Within HSE06 on r²SCAN geometries, the nearest metal to an H on metal at an O vacancy holding one H (charge +1) in amorphous In2O3 (remark: such values missed their lab check, which had only other elements; a learned potential made the glass; some sites include a lasting rearrangement of the glass) is found to have a size of the quadrupole coupling C_Q of ¹¹⁵In (mean over 21 sites where that is In) of 205 MHz, a size of the quadrupole coupling C_Q of ¹¹⁵In (lowest of 21 sites where that is In) of 68 MHz, a size of the quadrupole coupling C_Q of ¹¹⁵In (highest of 21 sites where that is In) of 344 MHz, a scatter (1σ) of the size of the quadrupole coupling C_Q of ¹¹⁵In (over 21 sites where that is In) of 81 MHz, a size of the quadrupole coupling C_Q of ¹¹⁵In (mean over the 8 sites where it's bonded to 4 O and 1 H) of 215 MHz and a size of the quadrupole coupling C_Q of ¹¹⁵In (mean over the 13 sites where it's bonded to 5 O and 1 H) of 198 MHz. Within LAK on r²SCAN geometries, the nearest metal to an H on metal at an O vacancy holding two H (charge 0) in a-In-Ga-O (cation ratio In:Ga = 1:1) (remark: such values missed their lab check, which had only other elements; a learned potential made the glass; some sites include a lasting rearrangement of the glass) is found to have a size of the quadrupole coupling C_Q of ¹¹⁵In (mean over 7 sites where that is In) of 263 MHz, a size of the quadrupole coupling C_Q of ¹¹⁵In (lowest of 7 sites where that is In) of 170 MHz, a size of the quadrupole coupling C_Q of ¹¹⁵In (highest of 7 sites where that is In) of 436 MHz and a scatter (1σ) of the size of the quadrupole coupling C_Q of ¹¹⁵In (over 7 sites where that is In) of 97 MHz. Within LAK on r²SCAN geometries, a metal with a share of the trapped electrons at an O vacancy holding one H (charge -1; with two electrons trapped on metals) in a-In–Ga–Zn–O with cation ratio In:Ga:Zn = 1:1:2 (remark: such values missed their lab check, which had only other elements; a learned potential made the glass; some sites may ionize in a larger cell; some sites include a lasting rearrangement of the glass; most sites are probably less stable than at charge +1) is found to have a size of the quadrupole coupling C_Q of ¹¹⁵In (mean over 23 sites where that is In) of 304 MHz, a size of the quadrupole coupling C_Q of ¹¹⁵In (lowest of 23 sites where that is In) of 142 MHz, a size of the quadrupole coupling C_Q of ¹¹⁵In (highest of 23 sites where that is In) of 472 MHz, a scatter (1σ) of the size of the quadrupole coupling C_Q of ¹¹⁵In (over 23 sites where that is In) of 98 MHz, a size of the quadrupole coupling C_Q of ¹¹⁵In (mean over the 7 sites where it's bonded to 3 O) of 372 MHz and a size of the quadrupole coupling C_Q of ¹¹⁵In (mean over the 12 sites where it's bonded to 4 O) of 303 MHz. Within HSE06 on r²SCAN geometries, a metal with a share of the trapped electrons at an O vacancy (charge 0) in a-In–Ga–Zn–O with cation ratio In:Ga:Zn = 1:4:1 (remark: such values missed their lab check, which had only other elements; a learned potential made the glass; some sites may ionize in a larger cell; some sites include a lasting rearrangement of the glass) is found to have a size of the quadrupole coupling C_Q of ¹¹⁵In (mean over 10 sites where that is In) of 279 MHz, a size of the quadrupole coupling C_Q of ¹¹⁵In (lowest of 10 sites where that is In) of 103 MHz, a size of the quadrupole coupling C_Q of ¹¹⁵In (highest of 10 sites where that is In) of 511 MHz and a scatter (1σ) of the size of the quadrupole coupling C_Q of ¹¹⁵In (over 10 sites where that is In) of 134 MHz. Within HSE06 on r²SCAN geometries, a metal with a share of the trapped electrons at an O vacancy holding one H (charge -1; with two electrons trapped on metals) in a-In–Ga–Zn–O with cation ratio In:Ga:Zn = 10:1:1 (remark: such values missed their lab check, which had only other elements; a learned potential made the glass; most sites may ionize in a larger cell; some sites aren't minima in HSE06; some sites include a lasting rearrangement of the glass; most sites are probably less stable than at charge +1) is found to have a size of the quadrupole coupling C_Q of ¹¹⁵In (mean over the 20 sites where it's bonded to 4 O) of 243 MHz. The metal atom (of those within 4 Å) whose 1s level changes most at an O vacancy (charge +2) in a-In-Ga-O (cation ratio In:Ga = 3:1) was studied in DFT-r2SCAN (remark: such values missed their lab check, which had only other elements; a learned potential made the glass; some sites aren't minima in HSE06; some sites include a lasting rearrangement of the glass), where its size of the quadrupole coupling C_Q of ¹¹⁵In (mean over 27 sites where that is In) equals 254 MHz, its size of the quadrupole coupling C_Q of ¹¹⁵In (lowest of 27 sites where that is In) equals 92 MHz, its size of the quadrupole coupling C_Q of ¹¹⁵In (highest of 27 sites where that is In) equals 458 MHz, its scatter (1σ) of the size of the quadrupole coupling C_Q of ¹¹⁵In (over 27 sites where that is In) equals 87 MHz, its size of the quadrupole coupling C_Q of ¹¹⁵In (mean over the 6 sites where it's bonded to 4 O) equals 305 MHz and its size of the quadrupole coupling C_Q of ¹¹⁵In (mean over the 16 sites where it's bonded to 5 O) equals 256 MHz. The nearest metal to an H on metal at an O vacancy holding one H (charge -1; with two electrons trapped on metals) in a-In–Ga–Zn–O with cation ratio In:Ga:Zn = 2:1:1 was studied in LAK on r²SCAN geometries (remark: such values missed their lab check, which had only other elements; a learned potential made the glass; most sites may ionize in a larger cell; some sites include a lasting rearrangement of the glass; most sites are probably less stable than at charge +1), where its size of the quadrupole coupling C_Q of ¹¹⁵In (mean over 10 sites where that is In) equals 288 MHz, its size of the quadrupole coupling C_Q of ¹¹⁵In (lowest of 10 sites where that is In) equals 154 MHz, its size of the quadrupole coupling C_Q of ¹¹⁵In (highest of 10 sites where that is In) equals 415 MHz, its scatter (1σ) of the size of the quadrupole coupling C_Q of ¹¹⁵In (over 10 sites where that is In) equals 101 MHz, its size of the quadrupole coupling C_Q of ¹¹⁵In (mean over the 6 sites where it's bonded to 4 O and 1 H) equals 310 MHz and its size of the quadrupole coupling C_Q of ¹¹⁵In (mean over the 4 sites where it's bonded to 5 O and 1 H) equals 254 MHz. Within DFT-r2SCAN, a metal with a share of the trapped electrons at an O vacancy (charge 0) in amorphous In-Ga oxide (In:Ga = 1:2) (remark: such values missed their lab check, which had only other elements; a learned potential made the glass; some sites may ionize in a larger cell; some sites include a lasting rearrangement of the glass) is found to have a size of the quadrupole coupling C_Q of ¹¹⁵In (mean over the 5 sites where it's bonded to 5 O) of 271 MHz.